Calculated properties

According to r2SCAN+rVV10, Ru(0001) [P63/mmc]/Tl2PtCl6(111) [Fm-3m] has a shortest distance across of 2.45 Å and an interface dipole of 0.11 eV. At the r2SCAN+rVV10 level, MnPt(001) [P4/mmm]/BaTiO3(100) [Amm2] shows a shortest distance across of 1.96 Å and an interface dipole of 0.11 eV. At the r2SCAN+rVV10 level, I41/amd Sn(100) on P-4m2 AlInP2(100) [zincblende (110)] shows a shortest distance across of 2.64 Å and an interface dipole of -0.62 eV. According to r2SCAN+rVV10, Fm-3m LaMg3(111) on P6322 BaAl2O4(0001) has a shortest distance across of 2.60 Å and an interface dipole of 0.34 eV. At the r2SCAN+rVV10 level, Cr(100) [Im-3m]/BaSnO3(100) [Pm-3m] shows a shortest distance across of 2.02 Å and an interface dipole of 0.30 eV. According to r2SCAN+rVV10, CuAl2(101) [I4/mcm]/HfO2(111) [P21/c] has a shortest distance across of 1.77 Å and an interface dipole of 1.25 eV. At the r2SCAN+rVV10 level, Fd-3m C(110) on P-1 In4Sn3O12(001) shows a shortest distance across of 1.38 Å. According to r2SCAN+rVV10, YPt2(110) [Fd-3m]/Rb2CaH4(001) [I4/mmm] has a shortest distance across of 1.68 Å and an interface dipole of 3.35 eV. According to r2SCAN+rVV10, YMg(100) [Pm-3m]/LiBr(100) [Fm-3m] has a shortest distance across of 2.88 Å and an interface dipole of 0.27 eV. At the r2SCAN+rVV10 level, Ti5Al2C3(0001) [R-3m]/SrTiO3(100) [Pm-3m] shows a shortest distance across of 2.05 Å and an interface dipole of 0.82 eV. At the r2SCAN+rVV10 level, In(101) [I4/mmm]/CaIr2P2(0001) [P3221] shows a shortest distance across of 2.70 Å and an interface dipole of -0.27 eV. At the r2SCAN+rVV10 level, 6H SiC(10-10) on Pbam PbZrO3(011) shows a shortest distance across of 1.62 Å.